DFT results

wurtzite ZnO(10-10) face after fluorination to 11.9 F atoms per nm², surface Zn atom (bonded to H, 2 F and 2 O; 0.9 Å below the adsorbate-free surface's top heavy atom) beside reacted B2H6 (rearranged), adsorption density 0.75 nm⁻² by HSE06 ΔSCF on r2SCAN+rVV10 geometries (remark: its lab check passed, but had no case like this; the surface is metastable, as it has a lower form; other products may be lower) → XPS chemical shift of Zn 2p3/2 from the substrate component 0.65 eV
Cl-covered Si(100)-p(2×1) with all dimers doubly occupied (one Cl per dimer Si), Zn atom (in CH3Zn; bonded to C, and to Cl of the surface) of reacted ZnMe2 (split into CH3ClZn (with Cl from the slab, with no bond to the surface) and CH3 (on Si)), adsorption density 0.85 nm⁻² by r2SCAN ΔSCF on r2SCAN+rVV10 geometries (remark: not checked against measurements; other products may be lower) → core-level Zn 2p3/2 binding-energy shift (relative to Zn bonded to 2 C in gaseous ZnMe2) -0.18 eV, initial-state part of the Zn 2p3/2 shift (relative to Zn bonded to 2 C in gaseous ZnMe2) 0.97 eV, final-state (screening) part of the Zn 2p3/2 shift (relative to Zn bonded to 2 C in gaseous ZnMe2) -1.15 eV
bare (111)-oriented palladium surface, Zn atom (in C2H5Zn; bonded to C, and to 3 Pd of the surface) of the adsorbed product of the step ZnEt2 → ZnEt* + Et*, adsorption density 0.95 nm⁻² by RPBE ΔSCF on r2SCAN+rVV10 geometries (remark: not checked against measurements; the product may have lower forms) → work-function-corrected Zn 2p3/2 core-level shift relative to Zn bonded to 2 C in gaseous ZnEt2 (adsorbate-free surface Φ added) -2.45 eV
bare NiSi(010), in the setting Pnma, whose b is the shortest axis, Zn atom (bonded to 2 C, and to 2 Ni and Si of the surface) of intact adsorbed ZnEt2, coverage 0.44 per nm² by PBEsol ΔSCF on r2SCAN+rVV10 geometries (remark: not checked against measurements; the thin slab distorts; the surface is metastable, as it has a lower form; at best metastable, as a reacted form is lower) → work-function-corrected Zn 2p3/2 core-level shift relative to Zn bonded to 2 C in gaseous ZnEt2 (adsorbate-free surface Φ added) -2.23 eV